First-principles data

* amorphous In-Zn-O with In:Zn = 1:2, In atom (neighbours O at 2.03, 2.13, 2.17, 2.22 and 2.35 Å; nearest metal Zn at 2.85 Å; 4.92 Å from the defect) at an O vacancy (charge +1; the missing O was bonded to 2 In and 2 Zn; nearest metals In at 2.0 Å, Zn at 2.1 Å, In at 2.2 Å, Zn at 2.9 Å and Zn at 3.5 Å): LAK on r²SCAN geometries (remark: not checked against measurements; a learned potential made the glass; it may ionize in a larger cell; the isotropic part lacks core polarization; this form is never the stable one in HSE06) isotropic hyperfine constant A$_{iso}$ of ¹¹⁵In 86.0 MHz, smallest-magnitude principal value of the ¹¹⁵In hyperfine tensor 84.0 MHz, principal value of A(¹¹⁵In) with the second-largest magnitude 84.0 MHz, ¹¹⁵In A-tensor principal value (largest by absolute value) 89.0 MHz
* diamond cubic Si (Fd-3m), Pd on Si's site next to interstitial H, charge 0, spin 1/2, about C1 symmetry: PBEsol on HSE06 geometries total spin population on the H atoms 0.02 electrons, total spin population on the Pd atoms 0.15 electrons, total spin population on the Si atoms 0.82 electrons
* wurtzite GaN (P63mc), Rh on Ga's site, charge +2, no free-carrier scattering, 1e20 defects/cm³, averaged over directions: PBEsol (partly with r²SCAN force constants) + T-matrix and Boltzmann transport (remark: the same calculation in r2SCAN missed its lab check on dopants that give free carriers; the defect's scattering is probably a little low; from a small supercell, whose images affect the defect strongly) phonon thermal conductivity at 200 K 190 W/m·K, phonon thermal conductivity at 400 K 92.3 W/m·K, phonon thermal conductivity at 600 K 63.9 W/m·K
* rutile TiO$_2$ with 1 Ti replaced by Pb and 1 oxygen vacancy in a supercell of 16 formula units, most stable arrangement identified, unstressed, Cm (No. 8), ideal rutile frame with a ≤ b, mechanically clamped monodomain at 0 K: DFT-LDA (remark: the same calculation in r2SCAN+rVV10 missed its lab check; the rutile cell is partly reconstructed; the rutile cell can't hold a distortion that may lower it; the cell is polar, so this may be a frozen ferroelectric's response; undoped rutile TiO2 comes out much too soft) lowest principal static k-value 78.2, intermediate principal component of the diagonalized static dielectric tensor 104, static dielectric constant κ along the highest-permittivity principal axis 241